Within DFT-PBEsol, Mg2HgZnSe4 (Pmm2) is found to have an elastic-constant Debye temperature TD of 207.6 K.
LiRhSe2 (P-3m1) was studied in MS2, where its atomic volume equals 18 Å³ per atom.
trigonal AlGa₂P₂As (P-3m1) was studied in PET-OMat-S (machine-learned potential), where its ΔEf equals -0.1 eV per atom.
trigonal TiScMg (P3m1) (constrained to the MgScZr lattice) was studied in DFT-PBEsol, where its DOS within ~0.2 eV of EF equals 1.172 states/eV per atom, its mean Fermi speed equals 1.450 10⁵ m/s, its direction-averaged Drude plasma frequency equals 2.105 eV, its ħω_p,ab equals 2.318 eV, its c-axis Drude plasma frequency equals 1.599 eV and its direction-averaged ρλ equals 21.06 10⁻¹⁶ Ω m².
Within HSEsol, tetragonal Al₂InSc₂N₅ (I4mm) is found to have a conduction-band effective mass of 0.33 mₑ.
BaMgAg2V2O8 (P-3) was studied in PET-OMAD-S (machine-learned potential), where its bulk elastic modulus equals 90 GPa.
Within AM05, Hf2NbBi (P4/mmm) is found to have a ΔEf of -0.1 eV per atom.
rhombohedral CuMg₂Sr (R3m) was studied in v2-sregTM, where its DOS within ~0.2 eV of EF equals 0.667 states/eV per atom and its mean Fermi speed equals 5.603 10⁵ m/s.
Within DFT-r2SCAN, MnGeO3 (Pmma) (remark: not the ground state) is found to have a magnetization M of 1.0 μ_B/atom.
Within PET-OMAD-S (machine-learned potential), hexagonal SnCuZr (P6₃mc) ((0001)-plane biaxial strain: +1.5%, cell clamped out of plane) (remark: without LO-TO splitting) is found to have a highest optical phonon frequency at Γ of 199 cm-1.
Within DFT-r2SCAN, Mg2Zn3Te5 (I4/mmm) is found to have a calculated density of 5.930 g cm⁻³, a mean distance to the closest neighbouring atom of 2.875 Å, a unit-cell parameter a of 4.108 Å, a c-axis length of 29.29 Å and an average nearest-neighbor distance at the 6-coordinate Te site of 2.913 Å.
SrHfV2O8 (C2/m) (-0.75% uniaxial strain along [001]) was studied in DFT-r2SCAN, where its unit-cell parameter a equals 8.756 Å, its cell length b equals 5.743 Å, its c-axis length equals 7.289 Å, its calculated density equals 4.494 g cm⁻³, its mean distance to the closest neighbouring atom equals 1.799 Å and its shortest O–neighbor distance in the first coordination shell equals 1.643 Å.